First-principles data

DFT-r2SCAN predicts that Ag$_3$S$_4$V [Pmn2$_1$, orthorhombic] has a density of 4.73 g cm⁻³, an energy above the convex hull of competing phases of -23 meV atom⁻¹ and a cohesive energy (E$_{coh}$) of 3.63 eV per atom.

Experiment gives VH2 (Fm-3m) a density of 4.55 g/cm³ and a cohesive energy of 3.42 eV per atom. DFT-PBE gives gamma-VH2 [Fm-3m] a density of 4.72 g cm⁻³, a cohesive energy (E$_{coh}$) of 3.52 eV per atom and a DOS(E$_F$) of 0.46 per eV per atom.

r2SCAN+rVV10 predicts that Rb2ZrO3 [Cmcm] has a density of 4.47 g cm⁻³ and a cohesive energy (E$_{coh}$) of 5.41 eV per atom.

DFT-r2SCAN predicts that Nb$_4$NiSn$_2$Ti [I4/mcm, tetragonal] has a density of 8.40 g cm⁻³, a cohesive energy (E$_{coh}$) of 5.46 eV per atom and a DOS(E$_F$) of 0.588 per eV per atom.

DFT-r2SCAN gives Mg$_3$Pd$_2$Pt [Cmmm, orthorhombic] a density of 8.54 g cm⁻³, an energy above the convex hull of competing phases of 6 meV atom⁻¹, a cohesive energy (E$_{coh}$) of 3.95 eV per atom and a DOS(E$_F$) of 0.28 per eV per atom.

r2SCAN+rVV10 gives Ba2TeF2 [P-3m1] a density of 5.14 g cm⁻³, an energy above the convex hull of competing phases of 101 meV atom⁻¹ and a cohesive energy (E$_{coh}$) of 5.04 eV per atom.

DFT-r2SCAN gives Li2SrIr [R-3m] a density of 6.16 g cm⁻³, a cohesive energy (E$_{coh}$) of 3.00 eV per atom and a DOS(E$_F$) of 0.47 per eV per atom.

DFT-r2SCAN predicts that Cs3NaMo2O8 [P-3m1] has a density of 4.30 g cm⁻³, an energy above the convex hull of competing phases of 4 meV atom⁻¹ and a cohesive energy (E$_{coh}$) of 4.92 eV per atom.

DFT-r2SCAN gives Eu$_2$F$_2$Te [I4/mmm, tetragonal] a density of 7.05 g cm⁻³, an energy above the convex hull of competing phases of 3 meV atom⁻¹ and a cohesive energy (E$_{coh}$) of 4.92 eV per atom.

As measured, YbSi2 (hexagonal, P6/mmm) has a density of 7.54 g/cm³. r2SCAN+rVV10 gives alpha-ThSi2-type ytterbium disilicide a density of 6.85 g cm⁻³, an energy above the convex hull of competing phases of -26 meV atom⁻¹, a cohesive energy (E$_{coh}$) of 4.55 eV per atom and a DOS(E$_F$) of 0.39 per eV per atom.

DFT-r2SCAN gives Rh2InSn2 [P-3m1] a density of 9.55 g cm⁻³, an energy above the convex hull of competing phases of -3 meV atom⁻¹, a cohesive energy (E$_{coh}$) of 4.39 eV per atom and a DOS(E$_F$) of 0.23 per eV per atom.

DFT-r2SCAN predicts that B$_4$Ir$_4$Lu [P4$_2$/n, tetragonal] has a density of 15.45 g cm⁻³, an energy above the convex hull of competing phases of 40 meV atom⁻¹, a cohesive energy (E$_{coh}$) of 6.94 eV per atom and a DOS(E$_F$) of 0.30 per eV per atom.

DFT-r2SCAN gives Ni$_3$SiSn [P-6m2, hexagonal] a density of 8.06 g cm⁻³, a cohesive energy (E$_{coh}$) of 4.74 eV per atom and a DOS(E$_F$) of 0.468 per eV per atom.

DFT-PBE predicts that Pt2AuCd [R-3m] has a density of 17.03 g cm⁻³, an energy above the convex hull of competing phases of 89 meV atom⁻¹, a cohesive energy (E$_{coh}$) of 3.80 eV per atom and a DOS(E$_F$) of 0.54 per eV per atom.

r2SCAN+rVV10 predicts that RbTe$_3$YZn [Cmcm, orthorhombic] has a density of 5.10 g cm⁻³, an energy above the convex hull of competing phases of -2 meV atom⁻¹ and a cohesive energy (E$_{coh}$) of 3.68 eV per atom.

r2SCAN+rVV10 predicts that Nb3Au2 [I4/mmm] has a density of 12.77 g cm⁻³, an energy above the convex hull of competing phases of -45 meV atom⁻¹, a cohesive energy (E$_{coh}$) of 5.78 eV per atom and a DOS(E$_F$) of 0.67 per eV per atom.

Measurements on Re (P63/mmc) find a density of 21.02 g/cm³ (given as specific gravity). DFT-r2SCAN gives hcp rhenium a density of 21.03 g cm⁻³, an energy above the convex hull of competing phases of 0 meV atom⁻¹ and a DOS(E$_F$) of 0.75 per eV per atom.

r2SCAN+rVV10 predicts that Pd3BiH [Pm-3m] has a density of 12.41 g cm⁻³, an energy above the convex hull of competing phases of 35 meV atom⁻¹, a cohesive energy (E$_{coh}$) of 3.82 eV per atom and a DOS(E$_F$) of 0.60 per eV per atom.

DFT-r2SCAN gives Ga$_3$Pt$_2$ [P-3m1, trigonal] a density of 12.15 g cm⁻³, an energy above the convex hull of competing phases of 19 meV atom⁻¹, a cohesive energy (E$_{coh}$) of 4.61 eV per atom and a DOS(E$_F$) of 0.24 per eV per atom.

r2SCAN+rVV10 gives O$_7$P$_2$Pb [P2$_1$, monoclinic] a density of 4.58 g cm⁻³, an energy above the convex hull of competing phases of 35 meV atom⁻¹ and a cohesive energy (E$_{coh}$) of 4.98 eV per atom.

DFT-r2SCAN predicts that Cu$_2$I$_4$Zn [I-4, tetragonal] has a density of 5.32 g cm⁻³, an energy above the convex hull of competing phases of 14 meV atom⁻¹ and a cohesive energy (E$_{coh}$) of 2.45 eV per atom.

Measurements on BaTa2O6 (hexagonal, P6/mmm) find a density of 7.65 g/cm³ (experimental density). DFT-r2SCAN gives barium metatantalate [Fm-3m, cubic] a density of 7.78 g cm⁻³, an energy above the convex hull of competing phases of 76 meV atom⁻¹ and a cohesive energy (E$_{coh}$) of 7.06 eV per atom.

DFT-r2SCAN predicts that Li4Si2S3 [P-3m1] has a density of 1.89 g cm⁻³ and a cohesive energy (E$_{coh}$) of 3.83 eV per atom.

DFT-r2SCAN predicts that KRh2B2H [P4/mmm] has a density of 4.92 g cm⁻³, an energy above the convex hull of competing phases of 53 meV atom⁻¹, a cohesive energy (E$_{coh}$) of 4.74 eV per atom and a DOS(E$_F$) of 0.09 per eV per atom.